DFT results

[ωB97X-D3(BJ)] gaseous ZrCl2(OMe)2⁻, doublet, anion of: dichlorodimethoxozirconium: angle subtended at Zr by two O atoms = 146 degrees